LDA run on PdCuBr6 [C2/m], sheet, 2 layers finished: net spin moment = 0.00 μB/atom
HSEsol run on Zr8Au [I4/mmm] finished: calculated band-gap energy = 0.00 eV
r2SCAN+SOC run on ZnSnBi2 [I-42d], (110) surface, 9.1 Å film (remark: doubtful: it includes the strain energy of another functional's geometry) finished: γ_surf = 0.40 J m-2
PBEsol run on Y₃Zn₄Al₇ [P1̄, No. 2], neutral Zn vacancy (V(Zn)) (9-fold site), 28-atom cell finished: mean density of states in a window of roughly ±0.4 eV centred on E_F = 0.408 states/eV per atom
r2SCAN run on ordered CdSe₀.₅Te₀.₅ [I4̄2d, No. 122], (110)-oriented surface, 6.7 Å film finished: γ_surf = 0.33 J m-2
r2SCAN run on Pd₃Cu [P6₃/mmc, No. 194], (0001)-oriented surface, 6.7 Å film finished: electron work function = 5.19 eV
HSE03 run on thulium (Tm), film with its surfaces parallel to the (001) planes, about 8 Å thick, with Zr for the outermost Tm finished: largest local spin magnetic moment μ_spin = 2.130 Bohr magnetons
HSE03 run on Mn₄BeSn₇ [Cm, No. 8], close pair finished: mean density of states in a window of roughly ±0.4 eV centred on E_F = 0.464 states/eV per atom, spin polarization P close to the Fermi level = -33.48 %, total spin moment m_s of the cell = 26.87 Bohr magnetons, largest local spin magnetic moment μ_spin = 3.716 Bohr magnetons
HSE06 run on La₂AsSe [Pmmn, No. 59], Sb on the As site (Sb(As)), 1 in 8 finished: substitutional energy = 0.94 eV
PBEsol run on NiCr₂TiO₆ [R3, No. 146] finished: largest local spin magnetic moment μ_spin = 2.475 Bohr magnetons
HSEsol run on Hf₅CN₄ [C2/m, No. 12], (100)-oriented surface, 18.5 Å film (remark: doubtful: it includes the strain energy of another functional's geometry) finished: γ_surf = 2.84 J m-2
r2SCAN run on MgLa₂YO [P4/mmm, No. 123] finished: mean density of states in a window of roughly ±0.4 eV centred on E_F = 0.809 states/eV per atom
r2SCAN run on PtNiO₂ [R3̄m, No. 166], (112̄0)-oriented surface, 5.7 Å film (remark: not the ground state) finished: mean density of states in a window of roughly ±0.2 eV centred on E_F = 0.314 states/eV per atom, spin polarization P close to the Fermi level = 68.55 %, largest local spin magnetic moment μ_spin = 1.321 Bohr magnetons
PBEsol run on Hf2Au8Zn [Immm] finished: lowest q = 0 optical phonon frequency ν_opt (minus sign if imaginary) = -34.68 cm⁻¹
r2SCAN run on HfZr₂Pt₃Al₃ [Amm2, No. 38] (remark: doubtful: the cell and its end members may not have kept one structure) finished: ΔH_mix relative to HfPtAl (P6̄2m) and ZrPtAl (P6̄2m) = -2.386 meV atom⁻¹
LDA run on Ca2MgAg4Al3 [P-4m2], Ga substituting for Mg, 1 in 4 (remark: doubtful: it includes the strain energy of another functional's geometry) finished: substitutional energy = -0.08 eV
r2SCAN run on TaGe [P213], (001) surface, 12.7 Å film finished: electron work function = 4.22 eV
PET-OMAD-S (machine-learned potential) run on Zr3WN6 [Cmc21], Nb substituting for W, 1 in 4 finished: substitutional energy = -0.35 eV
HISS run on Ru₂CoNiAl₄ [I4/mmm, No. 139], (100)-oriented surface, 6.2 Å film (remark: doubtful: it includes the strain energy of another functional's geometry) finished: γ_surf = 2.41 J m-2
PBEsol run on MgScHf, film with its surfaces parallel to the (100) planes, about 8 Å thick, with Ag for the outermost Mg finished: avg. NN distance r_NN = 2.896 Å, thickness d from the bottommost to the topmost atom = 6.331 Å, nearest-neighbor distance between a substituted site and the rest of the film = 2.798 Å
PBEsol run on Nb3Rh [Pm-3n], Ni substituting for Rh, 1 in 8 finished: mean density of states in a window of roughly ±0.4 eV centred on E_F = 0.943 states/eV per atom
PBEsol run on MnGaAl [P4₂/mmc, No. 131], neutral Mn vacancy (V(Mn)), 24-atom cell finished: mean density of states in a window of roughly ±0.4 eV centred on E_F = 0.606 states/eV per atom, spin polarization P close to the Fermi level = -3.96 %, total spin moment m_s of the cell = 5.677 Bohr magnetons, largest local spin magnetic moment μ_spin = 1.735 Bohr magnetons
r2SCAN run on ordered In₀.₂₅Ga₀.₇₅Sb [Pm3̄m, No. 221] finished: calculated band-gap energy = 0.00 eV [experiment: In0.25Ga0.75Sb (alloy, F-43m): band gap = 0.5 eV (polycrystal, 300 K, electrical and optical)]
HSE06 run on Mg3Pt3Zn2 [P63/mcm], Al substituting for Zn, 1 in 8 finished: mean density of states in a window of roughly ±0.4 eV centred on E_F = 0.314 states/eV per atom